First-principles data

Cu3HfO5 (copper hafnium oxide) (space group P2_1, no. 4); r2SCAN; average volume per atom 10.8 Å³ per atom
CrIrSi2 (space group Pna21); r2SCAN; average volume per atom 13.7 Å³ per atom
Cu4Ti3S6 (copper titanium sulfide) (space group P2_1/m, no. 11); r2SCAN; average volume per atom 16.1 Å³ per atom
PbTiO2 (lead titanium oxide) (space group P2/m, no. 10); r2SCAN+U+rVV10; average volume per atom 15.4 Å³ per atom
CaFO3V (space group Pmn2_1, no. 31), spin-restricted; r2SCAN; average volume per atom 13.4 Å³ per atom
Mo2Se5 (molybdenum selenide) (space group P3, no. 143); r2SCAN+rVV10; average volume per atom 21.8 Å³ per atom
P4Sb2Zn3 (space group Pna2_1, no. 33); r2SCAN+rVV10; average volume per atom 23.1 Å³ per atom
La2NbAg (space group Fm-3m); r2SCAN; average volume per atom 27.6 Å³ per atom
GaTi3O6 (gallium titanium oxide) (space group Pmn2_1, no. 31); r2SCAN+U; average volume per atom 11.6 Å³ per atom
intermetallic V11Mn8Al5 (space group P4/nmm, no. 129); r2SCAN; average volume per atom 13.8 Å³ per atom
WP2Se7 (space group P-1); r2SCAN+rVV10; average volume per atom 25.0 Å³ per atom
Cu2NiO3 (copper nickel oxide) (space group Pmmn, no. 59); r2SCAN+U; average volume per atom 9.8 Å³ per atom